With transition-state theory on r2SCAN+rVV10, we obtain for tetrakis(ethylmethylamido)hafnium adsorbed on a full inhibitor layer of aniline (bound by aniline → C6H6N* + ½ H2; 2.7 per nm²), less one molecule per cell, on clean (110) surface of tungsten (1.48 nm² periodic slab model) (remark: not checked against measurements; with estimated vibrations) a Arrhenius activation energy of molecular desorption (250 °C) of 1.12 eV, a log10 of the prefactor of molecular desorption in s⁻¹ (250 °C) of 20.4, a log10 of the rate constant of molecular desorption in s⁻¹ (150 °C) of 7.1, a log10 of the rate constant of molecular desorption in s⁻¹ (250 °C) of 9.7 and a log10 of the rate constant of molecular desorption in s⁻¹ (350 °C) of 11.4.
With transition-state theory on optB88-vdW//r2SCAN+rVV10, we obtain for MoO2Cl2 adsorbed on a full inhibitor layer of aniline (bound by aniline → C6H6N* + H*; 1.7 per nm²), less one molecule per cell, on bare amorphous HfO2 (1.19 nm² cell) (remark: not checked against measurements; one patch of a glass that a learned potential made; the reference layer relaxed to a lower form; with estimated vibrations) a Arrhenius activation energy of molecular desorption (400 °C) of 1.77 eV, a log10 of the rate constant of molecular desorption in s⁻¹ (250 °C) of -0.1, a log10 of the rate constant of molecular desorption in s⁻¹ (400 °C) of 3.8 and a log10 of the rate constant of molecular desorption in s⁻¹ (550 °C) of 6.2.
With transition-state theory on optB88-vdW//r2SCAN+rVV10, we obtain for (1,3-cyclohexadiene)(methylcyclopentadienyl)iridium adsorbed on SiOCH model surface of methylated a-SiO₂ (2.8 Si-CH₃/nm², 1.4 OH/nm²) (1.45 nm² periodic slab model) (remark: not checked against measurements; one patch of a glass that a learned potential made; the slab may have a lower form) a Arrhenius activation energy of molecular desorption (250 °C) of 0.85 eV, a log10 of the rate constant of molecular desorption in s⁻¹ (150 °C) of 7.6, a log10 of the rate constant of molecular desorption in s⁻¹ (250 °C) of 9.5, a log10 of the rate constant of molecular desorption in s⁻¹ (350 °C) of 10.9 and a log10 of the rate constant of molecular desorption in s⁻¹ (450 °C) of 11.8.